DFT results

r2SCAN+rVV10 run on short-circuited TiB2(0001)/Ga0.67Sc0.33N(0001)/TiB2(0001) capacitor with a wurtzite film and Ti-terminated electrodes, 8 cation planes thick, ordered alloy with zigzag chains of the rarer cation, AlB2-type TiB2 strained to fit the film, single domain, planes counted from the interface that the polarization points away from (remark: not checked against measurements; the electrode is strained by up to 5.3%; an interface reacted) finished: mean cation Bader charge in cation plane 7 = 1.25 e, mean cation Bader charge in cation plane 8 = 0.67 e
r2SCAN+rVV10 run on orthorhombic (Pca2_1) HfO2(001) ferroelectric capacitor with Ti-terminated TiB2(0001) electrodes at zero bias, 8 cation layers thick, AlB2-type TiB2 strained to match the film, single domain with abrupt interfaces, polarization relative to cubic fluorite, layers numbered along the polarization direction (remark: not checked against measurements) finished: mean cation Bader charge in cation plane 7 = 2.61 e, mean cation Bader charge in cation plane 8 = 1.76 e
r2SCAN+rVV10 run on MFM capacitor at 0 V (ferroelectric: tetragonal P4mm PbZr0.5Ti0.5O3 (001), both electrodes: Au (001)), 16 cation planes thick, ending in (Zr,Ti)O2 below and PbO above, ordered alloy, fcc Au strained to fit the film, abrupt single-domain model, polarized toward the top interface, planes counted from the interface that the polarization points away from (remark: not checked against measurements) finished: mean cation Bader charge in cation plane 7 = 2.47 e, mean cation Bader charge in cation plane 8 = 1.40 e, mean cation Bader charge in cation plane 9 = 2.47 e, mean cation Bader charge in cation plane 10 = 1.40 e, mean cation Bader charge in cation plane 11 = 2.47 e, mean cation Bader charge in cation plane 12 = 1.40 e
r2SCAN+rVV10 run on short-circuited Mo(110)/ZrO2(001)/Mo(110) capacitor with a polar Pca2_1 film, 8 cation planes thick, bcc Mo strained to fit the film, abrupt single-domain model, polarization counted from cubic fluorite, with 1 O added for each outermost cation at its top interface, polarized away from the top interface, planes counted from the interface that the polarization points away from (remark: not checked against measurements) finished: mean cation Bader charge in cation plane 7 = 2.67 e, mean cation Bader charge in cation plane 8 = 2.26 e
r2SCAN+rVV10 run on orthorhombic (Pca2_1) Hf0.5Zr0.5O2(001) ferroelectric capacitor with O-terminated RuO2(100) electrodes at zero bias, 8 cation planes thick, ordered alloy, rutile RuO2 strained to fit the film, abrupt single-domain model, polarization counted from cubic fluorite, with 1/2 O removed for each outermost cation at its top interface, polarized toward the top interface, polarity named as it started, planes counted from the interface that the polarization points away from (remark: not checked against measurements; the film didn't stay uniform, so its phase and any polarization are only the starting ones; the relaxation didn't fully converge; an electrode reconstructed) finished: mean cation Bader charge in cation plane 7 = 2.67 e, mean cation Bader charge in cation plane 8 = 2.60 e
r2SCAN+rVV10 run on a shorted capacitor of polar (Pca21) Hf0.5Zr0.5O2 (001) between W(110) electrodes, 8 cation planes thick, ordered alloy, bcc W strained to fit the film, abrupt single-domain model, polarization counted from cubic fluorite, with Sc in place of all the outermost cations and 1/2 O removed for each outermost cation at its top interface, polarized toward the top interface, planes counted from the interface that the polarization points away from (remark: not checked against measurements; the film became distorted at an interface) finished: mean cation Bader charge in cation plane 7 = 2.65 e, mean cation Bader charge in cation plane 8 = 1.90 e
r2SCAN+rVV10 run on short-circuited Mo(110)/Hf0.5Zr0.5O2(001)/Mo(110) capacitor with a polar Pca2_1 film, 8-cation-plane ordered-alloy film, bcc Mo electrodes strained to the film's in-plane lattice, abrupt monodomain model, P referenced to cubic fluorite, P pointing up (bottom to top), one H interstitial between cation planes 5 and 6 counted from the bottom, 1 per 79 Å², charge-neutral supercell, layers numbered from the interface P points away from (remark: not checked against measurements) finished: mean cation Bader charge in cation plane 7 = 2.66 e, mean cation Bader charge in cation plane 8 = 2.23 e
r2SCAN+rVV10 run on a shorted capacitor of wurtzite Zn0.67Mg0.33O (0001) between B-ended ZrB2(0001) electrodes, 8 cation planes thick, ordered alloy with zigzag chains of the rarer cation, AlB2-type ZrB2 strained to fit the film, abrupt single-domain model, planes counted from the interface that the polarization points away from (remark: not checked against measurements) finished: mean cation Bader charge in cation plane 7 = 1.40 e, mean cation Bader charge in cation plane 8 = 1.31 e